Simulation summary

At the DFT-PBE level, a neutral vacant platinum site (VPt) in CuAu-type NiPt (periodic cell with 32 atoms) shows a mean radial shift ⟨Δr⟩ of the defect's first neighbours (negative if inward) of -0.057 Å and a largest atomic shift in the host crystal of 0.065 Å.
According to PET-OMat-S (machine-learned potential), fcc Ag has a bulk modulus B$_0$ of 87 GPa. Experimentally, it has a bulk modulus of 100.7 GPa (298 K, isothermal).